First-principles data

* the gas-phase dissociative electron attachment e⁻ + Hf(NiPr2)(OMe)3 → Hf(OMe)3⁻ + NiPr2: PBE0-D3(BJ)//ωB97X-D3(BJ) (remark: not checked against measurements) thermochemical threshold energy at 0 K 3.52 eV